PBEsol gives Ru randomly substituted for Al in Al₃Ru₂ in I4/mmm (12.0 per 100 lattice sites, i.e. 20% of the Al sublattice, ferromagnetic initialization) (remark: a cell changed shape, which a film might not allow) a r.m.s. atomic displacement √⟨u²⟩ relative to the lattice sites of 0.14 angstrom and an ε_max, largest principal strain against the volume-matched perfect crystal, in any cell, ±2 pp of 3.8 %.
PBEsol gives randomly distributed N interstitials in CoSi in P2₁3 (12.0 per 100 host sites, ferromagnetic initial configuration) (remark: not fully relaxed) a r.m.s. atomic displacement √⟨u²⟩ relative to the lattice sites of 0.27 angstrom, an ε_max, largest principal strain against the volume-matched perfect crystal, in any cell, ±2 pp of 1.8 %, an average interstitial–Si coordination number of 2.1 and an average interstitial–Co coordination number of 2.4.
PBEsol gives Co randomly substituted for Si in CoSi₂ in Fm-3m (2.9 per 100 lattice sites, i.e. 4% of the Si sublattice, ferromagnetic initialization) a r.m.s. atomic displacement √⟨u²⟩ relative to the lattice sites of 0.02 angstrom and an ε_max, largest principal strain against the volume-matched perfect crystal, in any cell, ±2 pp of 0.2 %.
PBEsol predicts that Ru randomly substituted for Ir in Ir in Fm-3m (concentration of 12.0 per 100 host sites) has a r.m.s. atomic displacement √⟨u²⟩ relative to the lattice sites of 0.02 angstrom and an ε_max, largest principal strain against the volume-matched perfect crystal, in any cell, ±2 pp of 0.1 %.
PBEsol gives randomly placed Rh atoms on Ni sites in NiAl in Pm-3m (11.8 per 100 lattice sites, or 24% of the Ni sites) a r.m.s. atomic displacement √⟨u²⟩ relative to the lattice sites of 0.05 angstrom and an ε_max, largest principal strain against the volume-matched perfect crystal, in any cell, ±2 pp of 0.4 %.